First-principles data

Within DFT-PBEsol, Cr_Ga in alpha-AgGaO2 (1 of 7 replaced) is found to have a total magnetization of the cell of 3 μ_B and a largest single-site spin moment (m_max) of 2.771 μ_B. Rb2VCl3F (100) (Immm) (t_film = 8.4 Å) was studied in AM05 (remark: not the ground state; doubtful: it includes the strain energy of another functional's geometry), where its E_surf equals 0.31 J/m².